Calculated properties

a mean-field microkinetic model on optB88-vdW//rev-vdW-DF2 (worse than guessing on published processes) gives thermal three-pulse ALD of Ru on Ru(10-15): Ru(EtCp)(DMPD) first, O2 second, H2 third (doses: 10 Pa for 2 s then 100 Pa for 10 s then 100 Pa for 10 s, with 5 s purges, dmpd: 2,4-dimethylpentadienyl) (remark: this model missed its lab check; every site acts as a step edge in the model; the precursor already loosens a ligand as it lands; the model has no sink for the precursor's carbon, so any that stays limits growth; self-limited growth) a net Ru growth per cycle (200 °C) of 1.5 atoms/nm², a net Ru growth per cycle (300 °C) of 1.4 atoms/nm² and a net Ru growth per cycle (400 °C) of 1.1 atoms/nm².